DFT results

| Formula | Symmetry | Case | Theory | Result | measured |
|---|---|---|---|---|---|
| Mg(SH)I | Pmn21 | no spin | r2SCAN+rVV10 | ρ 3.53 g/cc; cohesive energy per atom 3.10 eV per atom | - |
| monoclinic SnMnI$_{4}$ | P2/c, no. 13 | - | r2SCAN+U+rVV10 | ρ 5.02 g/cc; energy relative to competing phases 10 meV/atom | - |
| InTi$_{2}$N MAX phase | - | - | r2SCAN+rVV10 | ρ 6.58 g/cc; energy relative to competing phases -54 meV/atom; cohesive energy per atom 5.58 eV per atom; electronic DOS g(E$_{F}$) 0.53 per eV per atom | density = 6.54 g/cm³ (theoretical density from lattice parameters) |
| orthorhombic Pd$_{3}$K$_{2}$P$_{2}$ | Cmcm, no. 63 | - | DFT-r2SCAN | ρ 4.54 g/cc; energy relative to competing phases 82 meV/atom; cohesive energy per atom 3.43 eV per atom; electronic DOS g(E$_{F}$) 0.39 per eV per atom | - |
| triclinic V$_{2}$Zn$_{2}$O$_{7}$ | P-1, no. 2 | - | DFT-r2SCAN | ρ 4.22 g/cc; energy relative to competing phases 13 meV/atom; cohesive energy per atom 5.16 eV per atom | - |
| orthorhombic NiSc$_{3}$Si$_{3}$ | Pnma, no. 62 | - | DFT-r2SCAN | ρ 3.99 g/cc; energy relative to competing phases 19 meV/atom; cohesive energy per atom 5.26 eV per atom; electronic DOS g(E$_{F}$) 0.51 per eV per atom | - |
| cubic Sr$_{4}$LiB$_{3}$N$_{6}$ | Im-3m, no. 229 | - | DFT-r2SCAN | ρ 3.81 g/cc; energy relative to competing phases -39 meV/atom; cohesive energy per atom 5.28 eV per atom | density = 3.797 g/cm³ (cubic, X-ray density) |
| rhombohedral MoScN$_{2}$ | R-3m, no. 166 | - | DFT-r2SCAN | ρ 6.65 g/cc; energy relative to competing phases 64 meV/atom; cohesive energy per atom 6.11 eV per atom; electronic DOS g(E$_{F}$) 0.22 per eV per atom | - |
| orthorhombic VTiO$_{4}$ | C222$_{1}$, no. 20 | - | r2SCAN+U | ρ 4.01 g/cc; energy relative to competing phases 30 meV/atom | - |
| Ca3C3Cl2 | Cmcm | - | DFT-r2SCAN | ρ 2.55 g/cc; energy relative to competing phases -48 meV/atom; cohesive energy per atom 5.21 eV per atom | - |
| Bi3OSe3 | P63/m | - | r2SCAN+rVV10 | ρ 7.46 g/cc; energy relative to competing phases 122 meV/atom; cohesive energy per atom 3.19 eV per atom; electronic DOS g(E$_{F}$) 0.21 per eV per atom | - |
| hexagonal CuBa$_{2}$Li | P6$_{3}$/mmc, no. 194 | - | vdW-DF-cx | ρ 3.91 g/cc; electronic DOS g(E$_{F}$) 0.50 per eV per atom | - |
| tetragonal IrMg$_{7}$Pr$_{24}$ | P4/mmm, no. 123 | - | DFT-r2SCAN | ρ 6.07 g/cc; energy relative to competing phases 92 meV/atom; electronic DOS g(E$_{F}$) 1.18 per eV per atom | - |
| monoclinic AlIn$_{15}$Sb$_{16}$ | Cm, no. 8 | - | r2SCAN+rVV10 | ρ 5.59 g/cc; energy relative to competing phases 12 meV/atom; cohesive energy per atom 2.93 eV per atom | - |
| monoclinic MoCa$_{3}$O$_{6}$ | P2$_{1}$/c, no. 14 | - | DFT-r2SCAN | ρ 4.06 g/cc; energy relative to competing phases 8 meV/atom; cohesive energy per atom 5.83 eV per atom | - |
| orthorhombic TaSc$_{3}$N$_{4}$ | Cmmm, no. 65 | - | DFT-r2SCAN | ρ 7.01 g/cc; energy relative to competing phases 35 meV/atom; cohesive energy per atom 6.90 eV per atom; electronic DOS g(E$_{F}$) 0.21 per eV per atom | - |
| tetragonal SnIr$_{2}$La$_{2}$ | P4/mbm, no. 127 | - | r2SCAN+rVV10 | ρ 11.07 g/cc; energy relative to competing phases 131 meV/atom; cohesive energy per atom 6.15 eV per atom; electronic DOS g(E$_{F}$) 0.58 per eV per atom | - |
| BaErAgSe3 | Cmcm | - | r2SCAN+rVV10 | ρ 6.84 g/cc; energy relative to competing phases -19 meV/atom | - |
| NiGe8Si56 | P-43m | no spin | DFT-r2SCAN | ρ 2.81 g/cc; cohesive energy per atom 4.55 eV per atom | - |
| monoclinic GaCoFe$_{3}$ | Cm, no. 8 | - | r2SCAN+rVV10 | ρ 8.32 g/cc; energy relative to competing phases 59 meV/atom; cohesive energy per atom 4.68 eV per atom; electronic DOS g(E$_{F}$) 0.45 per eV per atom | - |
| trigonal Sc$_{4}$Se$_{3}$S | P-3m1, no. 164 | - | DFT-r2SCAN | ρ 4.75 g/cc; energy relative to competing phases 3 meV/atom; cohesive energy per atom 5.25 eV per atom; electronic DOS g(E$_{F}$) 0.38 per eV per atom | - |
| kesterite SnZnCuAgS$_{4}$ | - | - | r2SCAN+rVV10 | ρ 4.78 g/cc; energy relative to competing phases 20 meV/atom; cohesive energy per atom 3.61 eV per atom | - |
| orthorhombic Cu$_{4}$Pd$_{3}$Mn | Pmm2, no. 25 | - | DFT-r2SCAN | ρ 9.86 g/cc; energy relative to competing phases 36 meV/atom; cohesive energy per atom 4.09 eV per atom; electronic DOS g(E$_{F}$) 0.36 per eV per atom | - |
| tetragonal Th$_{3}$Ge$_{2}$ | P4/mbm, no. 127 | - | DFT-r2SCAN | ρ 10.48 g/cc; energy relative to competing phases -2 meV/atom; cohesive energy per atom 5.86 eV per atom; electronic DOS g(E$_{F}$) 0.82 per eV per atom | density = 10.48 g/cm³ (tetragonal) |